crystal & symmetry & method & result \\
\hline
GaYCs$_{2}$Br$_{6}$ & P2$_{1}$/c, No. 14 & r2SCAN with spin–orbit coupling & valence-band spin-splitting energy 0.00 meV; spin-splitting parameter α of the valence band 0.00 eV Å; spin-splitting energy ΔE (CB) 0.00 meV; k-linear conduction-band spin-splitting coefficient 0.00 eV Å \\
TlCu2SnF8 & P-1 & HSE06 & computed smallest direct gap 0.57 eV; computed band gap including spin-orbit coupling 0.52 eV \\
C$_{11}$H$_{15}$N$_{5}$OS$_{2}$ & P$\bar{1}$, No. 2 & r2SCAN+rVV10 & DOS effective mass m$_{d}$* of the conduction band 12 m_e; N$_{c}$ at 300 K 1.1e+21 cm^-3; energy distance from the lowest conduction band to the next 0.10 eV; hole density-of-states effective mass 17 m_e; N$_{v}$ at 300 K 1.8e+21 cm^-3; energy spacing of the two uppermost valence bands 0.00 eV \\
CeLaSbO$_{2}$ & I4mm, No. 107 & r2SCAN & minimum cerium–oxygen bond distance d$_{min}$ 2.32 Å; minimum lanthanum–oxygen bond distance d$_{min}$ 2.39 Å; minimum cerium–antimony bond distance d$_{min}$ 3.53 Å \\